Computed values

## C54-TiSi2(111), Si-terminated: cyclo[CH2CH2CH2CH2CHCH]* → cyclo[CH2CH2CH2CHCHCH]* + H*
rev-vdW-DF2 results
remark: not checked against measurements
ΔE_r (each adsorbed species calculated separately): 0.41 eV

## SiH2Cl* → SiHCl* + H* on W(110)
rev-vdW-DF2 results
remark: not checked against measurements
ΔE_r (each adsorbed species calculated separately): -0.40 eV

## mono-F-terminated Si(111), one F per top-layer Si, etch step (*Si)SiF3 + F(g) → *Si• + SiF4(g) (F• breaking the last Si-Si back bond; once the site has reacted with 2 F2), 1.15 nm² cell
r²SCAN+rVV10 results
remark: not checked against measurements; an adsorbed atom starts beneath the surface
overall reaction energy, separated reactants to separated products: -4.75 eV

## TiN(111), with a full layer of O in the places of the next N, and H on one O in three, reaction O-H* + MoO2Cl2 → O-MoO2Cl* + HCl (first ligand exchange), 0.93 nm² cell
RPBE//r²SCAN+rVV10 results
remark: not checked against measurements
reaction energy ΔE, separated reactants → separated products: 0.69 eV
energy of the separated products relative to the separated reactants, at the best site found: 0.39 eV
ΔE_rxn from the separated reactants to the adsorbed products, prior to desorption: 0.62 eV
energy of desorption of the gaseous product: 0.07 eV

## surface reaction CH3CH_ads → CH3_ads + CH_ads over Ir(111)
RPBE//rev-vdW-DF2 results
remark: not checked against measurements
ΔE_r (each adsorbed species calculated separately): -0.43 eV

## the reaction IrCl(CO)* → Ir(CO)* + Cl* on Al/Ir-terminated IrAl(110)
rev-vdW-DF2 results
remark: this method puts whole depositions too far uphill
ΔE_r (each adsorbed species calculated separately): 0.37 eV

## the reaction Mo(HF)NF2* → MoNF2* + HF* on Mo/N-terminated β-Mo2N(001)
optB88-vdW//rev-vdW-DF2 results
remark: this method puts whole depositions too far uphill
ΔE_r (each adsorbed species calculated separately): 0.13 eV

## decomposition CoH* ⟶ Co* + H* over Al/Co-terminated CoAl(110)
rev-vdW-DF2 results
remark: this method puts whole depositions too far uphill; the program warned about an electronic state
ΔE_r (each adsorbed species calculated separately): -0.40 eV

## a-Si3N4 with 4.3 NH2/nm² and 4.3 NH/nm², reaction N-H* + HfCl4 → N-HfCl3* + HCl at a full inhibitor layer of acetylacetone (enol) (bound by Hacac + NH2* → C5H7O2* + NH3; 3.4 per nm²), less one molecule per cell,, 1.16 nm² cell
rev-vdW-DF2//r²SCAN+rVV10 results
remark: not checked against measurements; its edge-sharing tetrahedra may be unusually reactive; one patch of a glass that a learned potential made; the separated products may be too high; the slab has a lower form
overall reaction energy, separated reactants to separated products: 0.78 eV

## surface reaction SiF(CH3)3_ads → SiF(CH3)2_ads + CH3_ads over Mo(110)
optB88-vdW//rev-vdW-DF2 results
remark: not checked against measurements
ΔE_r (each adsorbed species calculated separately): -0.81 eV

## BH2F* → BHF* + H* on Rh(111)
optB88-vdW//rev-vdW-DF2 results
remark: not checked against measurements
ΔE_r (each adsorbed species calculated separately): -1.09 eV

## amorphous TiO2 with 4.1 OH per nm², reaction MoCl5 → MoCl4* + Cl* at a full inhibitor layer of butylphosphonic acid (bound by BuPO3H2 + OH* → PC4H10O3* + H2O; 3.4 per nm²), 1.46 nm² cell
rev-vdW-DF2//r²SCAN+rVV10 results
remark: not checked against measurements; a product has no bond to the surface, and might desorb; a surface atom is drawn up, over an unknown barrier; one patch of a glass that a learned potential made
final-state energy with products adsorbed, relative to reactants at infinite separation: -0.82 eV

## reaction Al(hfac)(CH3)* → Al(hfac)* + CH3* on Ru(0001), hfac: hexafluoroacetylacetonate
optB88-vdW//rev-vdW-DF2 results
remark: this method puts whole depositions too far uphill
ΔE_r (each adsorbed species calculated separately): 0.29 eV

## SiOCN glass (H atomic fraction 11%, model stoichiometry Si40O40N18C10H14), reaction Si-C + HF → Si-F + H-C of one molecule with one Si-C bond, at one 1.86 Å bond picked as typical, with the attacked Si bonded to 2 O, 1 N and 1 C, and the leaving C to 2 H and 2 Si at angles of 109°, 110° and 112° to the bond
rev-vdW-DF2 on r²SCAN+rVV10 geometries results
remark: the same calculation in r2SCAN+rVV10 missed its lab check on reaction energies; the glass is a bond-switching model
net reaction energy E_rxn (reference: molecule in vacuum and empty glass matrix, negative values favorable): -0.56 eV

## decomposition of surface-bound CH3OH to surface-bound CH3 and OH on aluminum-terminated RuAl(100)
optB88-vdW//rev-vdW-DF2 results
remark: not checked against measurements
ΔE_r (each adsorbed species calculated separately): -1.80 eV

## the reaction Ti(N(CH3)2)2(C2H5)Cl* → Ti(N(CH3)2)2(C2H4)Cl* + H* on Al-terminated γ-TiAl(110)
r²SCAN+rVV10//rev-vdW-DF2 results
remark: this method puts whole depositions too far uphill; the slab's lower magnetic state isn't used
ΔE_r (each adsorbed species calculated separately): 0.14 eV

## the reaction CHCC* → CH* + C2* on Si-terminated tetragonal MoSi2(112)
optB88-vdW//rev-vdW-DF2 results
remark: not checked against measurements; the surface itself rearranges
ΔE_r (each adsorbed species calculated separately): 0.80 eV

## surface dissociation step CH3CHCHC* + * → CH3CCHC* + H* on Co/Si-terminated CoSi(100)
r²SCAN+rVV10//rev-vdW-DF2 results
remark: not checked against measurements; the slab's lower magnetic state isn't used
ΔE_r (each adsorbed species calculated separately): 0.16 eV

## amorphous HfO2 film surface with an areal OH density of 6.7/nm², reaction O-H* + MoOF4 → O-MoF4(OH)*, 1.19 nm² cell
rev-vdW-DF2//r²SCAN+rVV10 results
remark: not checked against measurements; one patch of a glass that a learned potential made; other bonds change too
final-state energy with products adsorbed, relative to reactants at infinite separation: -0.92 eV

## AlH(N(CH3)3)* → Al(N(CH3)3)* + H* on Co(0001)
RPBE//rev-vdW-DF2 results
remark: this method puts whole depositions too far uphill
ΔE_r (each adsorbed species calculated separately): -0.23 eV

## amorphous Al2O3 with 7.2 OH per nm², reaction [C2H3O2]* + Ru(tmm)(CO)3 → [C2H3O2]Ru(tmm)(CO)2* + CO (Ru(tmm)(CO)3 = tricarbonyl(trimethylenemethane)ruthenium) at a full inhibitor layer of acetic acid (bound by AcOH + OH* → C2H3O2* + H2O; 5.4 per nm²), less one molecule per cell,, 1.11 nm² cell
r²SCAN+rVV10 results
remark: not checked against measurements; one patch of a glass that a learned potential made; the reference layer relaxed to a lower form; the slab has a lower form
final-state energy with products adsorbed, relative to reactants at infinite separation: 0.66 eV
overall reaction energy, separated reactants to separated products: 0.89 eV

## pristine Cu(111), reaction Si2Cl6 → Si(SiCl3)Cl2* + Cl*, 0.88 nm² cell
r²SCAN+rVV10 results
remark: not checked against measurements
ΔE_rxn (separated reactants → adsorbed products, surface annealed): -2.04 eV

## wurtzite CoO(0001) with 5.7 bridging OH per nm² (a model of cobalt's native oxide), reaction C6H6N* + H* → aniline at a full inhibitor layer of aniline (bound by aniline + OH* → C6H6N* + H2O; 3.6 per nm²), 1.40 nm² cell
rev-vdW-DF2//r²SCAN+rVV10 results
remark: r2SCAN+rVV10 missed its lab check on layers' densities and losses; other bonds change too; this method nearly closes the oxide's gap
reaction energy including product desorption: 1.27 eV
energy required to desorb the gaseous product: 0.94 eV

## H loss from adsorbed cyclopentadienyl to give cyclo[CCHCHCHCH]* and H* on Si-terminated TaSi2(10-12)
r²SCAN+rVV10//rev-vdW-DF2 results
remark: not checked against measurements
ΔE_r (each adsorbed species calculated separately): -0.31 eV

## the reaction SiBr2CH3* → SiBrCH3* + Br* on Si-terminated TiSi(210) (axes b < c < a)
rev-vdW-DF2 results
remark: not checked against measurements
ΔE_r (each adsorbed species calculated separately): 0.01 eV

## amorphous SiO2 with 4.1 OH per nm², reaction C6H15OSi* + H* → C6H16OSi at a full inhibitor layer of (tert-butyl)(dimethylamino)dimethylsilane (bound by SiMe2(tBu)(NMe2) + H* → SiC6H15* + C2H7N; 2.1 per nm²), 1.45 nm² cell
rev-vdW-DF2//r²SCAN+rVV10 results
remark: r2SCAN+rVV10 missed its lab check on layers' densities and losses; one patch of a glass that a learned potential made; the slab has a lower form
reaction energy including product desorption: 2.22 eV

## the reaction SiCl3I* → SiCl3* + I* on Si-terminated NbSi2(10-12)
rev-vdW-DF2 results
remark: not checked against measurements
ΔE_r (each adsorbed species calculated separately): -1.43 eV

## MoO2Br2(a) → MoO2Br(a) + Br(a) on the Si-terminated (110) face of Mo3Si
optB88-vdW//rev-vdW-DF2 results
remark: this method puts whole depositions too far uphill
ΔE_r (each adsorbed species calculated separately): 0.06 eV

## the reaction CH3C(CH)OH* → CH3C(CH)O* + H* on Ni/Si-terminated NiSi(111)
optB88-vdW//rev-vdW-DF2 results
remark: not checked against measurements
ΔE_r (each adsorbed species calculated separately): -1.26 eV

## conversion of adsorbed Al(C2H5)2 and adsorbed TaF5 into adsorbed Al(C2H5)2F and adsorbed TaF4 on Al-terminated Al3Ta(110)
RPBE//rev-vdW-DF2 results
remark: this method puts whole depositions too far uphill
ΔE_r (each adsorbed species calculated separately): -0.75 eV

## pristine Pt(111) surface, etch step Cl2(g) → Cl (on 1 Pt) + Cl (on 3 Pt) (Cl2 breaking its Cl-Cl bond), 1.07 nm² cell
RPBE//r²SCAN+rVV10 results
remark: not checked against measurements; its electronic state is in doubt
E(product) − E(separated reactants): -1.55 eV

## cyclo[CH(SiCl)CHCHCHCH](ad) → Cp(ad) + SiCl(ad) on Ni2Si(100) (δ phase, Ni-terminated, b < a < c)
r²SCAN+rVV10//rev-vdW-DF2 results
remark: not checked against measurements
ΔE_r (each adsorbed species calculated separately): 0.38 eV